DFT results

crystal & case & theory & remark & result \\
\hline
gaseous MoO2Cl(NEt2) & name: chloro(diethylamido)dioxomolybdenum & binary-encounter-Bethe (BEB) theory on Hartree-Fock orbitals with an ωB97M-V threshold & not checked against measurements; Hartree-Fock's electronic state may differ from DFT's & rate coefficient for ionization by electron impact (Maxwell–Boltzmann distribution, k_BT_e = 2 eV) 2.6e-16 m³/s; rate coefficient for ionization by electron impact (Maxwell–Boltzmann distribution, k_BT_e = 3 eV) 2.5e-15 m³/s; rate coefficient for ionization by electron impact (Maxwell–Boltzmann distribution, k_BT_e = 5 eV) 2e-14 m³/s; rate coefficient for ionization by electron impact (Maxwell–Boltzmann distribution, k_BT_e = 10 eV) 1.2e-13 m³/s \\
low quartz (silica) & nitrogen interstitial defect ($\mathrm{N_{i}}$), total magnetization (μB): 0 for q = -1, 1 for q = -2, metastable minimum for q = -1 & DFT-r2SCAN & a lower electronic state was found; one charge is never the lowest (negative U); such energies were too low in their lab check & vertical photoionization energy for electron emission from charge state -2 3.98 eV; vertical emission energy for radiative hole capture at charge state -2 2.62 eV \\
a 4-layer stack of WSe2 in AbA CaC AcA CaC stacking & sites lettered from the bottom, anions in capitals & rev-vdW-DF2 with spin-orbit coupling & not checked against measurements & VBM at K relative to the vacuum level above -5.032 eV; layer 1 contribution to the VBM (layers counted from the bottom) 99 %; layer 2 contribution to the VBM (layers counted from the bottom) 1 %; layer 3 contribution to the VBM (layers counted from the bottom) 0.00 %; layer 4 contribution to the VBM (layers counted from the bottom) 0.00 %; E$_C$ − E$_{vac}$,top at 0.56 of the Γ→K path -4.069 eV \\
HCl* → Cl* + H* on N-precovered Rh(111) (6.0 N/nm²) & simulation cell of 1.01 nm² in the surface plane & rev-vdW-DF2 & this method missed its lab check on clean surfaces' barriers; the layer has a lower arrangement that the search missed; the layer rearranges into a lower form than its reference; the clean surface's value is doubtful & difference in gas-referenced transition-state energy between the covered and clean surfaces (covered − clean) -0.15 eV \\